First-principles data

At the r2SCAN level, La2AuAl7 (space group P4mm, tetragonal) shows an ε2 at 3 eV excluding the intraband (Drude) term of 18 and an ε2 at 5 eV excluding the intraband (Drude) term of 6.9.